First-principles data

* orthorhombic TiGeO4 in No. 65: derived from HSE06, and from the study of self-trapping (r2SCAN+rVV10, with the carrier's self-interaction removed), with any spin-orbit correction theoretical Eg (incl. any SOC shift) − STH level depth 2.09 eV
* cubic Rb2MgZnF6 in No. 225: derived from HSE06, and from the study of self-trapping (r2SCAN, with the carrier's self-interaction removed), with any spin-orbit correction theoretical Eg (incl. any SOC shift) − STH level depth 4.67 eV
* tetragonal Sr5Ag2O8 in No. 139: derived from HSE06, and from the study of self-trapping (r2SCAN, with the carrier's self-interaction removed), with any spin-orbit correction theoretical Eg (incl. any SOC shift) − STH level depth 1.49 eV
* orthorhombic perovskite sodium tantalum oxide in No. 62: derived from HSE06, and from the study of self-trapping (r2SCAN, with the carrier's self-interaction removed), with any spin-orbit correction theoretical Eg (incl. any SOC shift) − STH level depth 2.32 eV
* monoclinic LiVO3 in C2/c: derived from HSE06, and from the study of self-trapping (r2SCAN+rVV10, with the carrier's self-interaction removed), with any spin-orbit correction theoretical Eg (incl. any SOC shift) − STH level depth 2.40 eV
* cubic BaSr7Ti8O24 in No. 221: derived from HSE06, and from the study of self-trapping (r2SCAN, with the carrier's self-interaction removed), with any spin-orbit correction theoretical Eg (incl. any SOC shift) − STH level depth 2.37 eV
* monoclinic K2SnSe3 in No. 14: derived from HSE06, and from the study of self-trapping (r2SCAN, with the carrier's self-interaction removed), with any spin-orbit correction theoretical Eg (incl. any SOC shift) − STH level depth 1.52 eV
* Sc3AlO6 in Ia-3: derived from HSE06, and from the study of self-trapping (r2SCAN, with the carrier's self-interaction removed), with any spin-orbit correction theoretical Eg (incl. any SOC shift) − STH level depth 3.23 eV
* Mg2NF in I41/amd: derived from HSE06, and from the study of self-trapping (r2SCAN+rVV10, with the carrier's self-interaction removed), with any spin-orbit correction theoretical Eg (incl. any SOC shift) − STH level depth 2.38 eV
* rhombohedral arsenic triacetate in No. 161: derived from HSE06, and from the study of self-trapping (r2SCAN+rVV10, with the carrier's self-interaction removed), with any spin-orbit correction theoretical Eg (incl. any SOC shift) − STH level depth 4.40 eV
* rhombohedral Ba2NF in No. 166: derived from HSE06, and from the study of self-trapping (r2SCAN, with the carrier's self-interaction removed), with any spin-orbit correction theoretical Eg (incl. any SOC shift) − STH level depth 0.98 eV
* trigonal rubidium tellurite in No. 147: derived from HSE06, and from the study of self-trapping (r2SCAN, with the carrier's self-interaction removed), with any spin-orbit correction theoretical Eg (incl. any SOC shift) − STH level depth 3.36 eV